DFT results

DFT (r2SCAN) run on SiO2 (silicon dioxide) in I4_1/amd (remark: doubtful: it includes the strain energy of another functional's geometry) finished: energy relative to the P3221 structure = 208.3 meV/atom
DFT (PBEsol) run on GeO2 (germanium oxide) in I4_1/amd finished: energy relative to the P3221 structure = -11.73 meV/atom
PBEsol+D3(BJ) run on AlBiO4 in I-4 (remark: doubtful: it includes the strain energy of another functional's geometry) finished: energy relative to the P3221 structure = 54.59 meV/atom
DFT (PBE) run on cinnabar-type mercuric telluride finished: energy relative to the P3221 structure = -0.12 meV/atom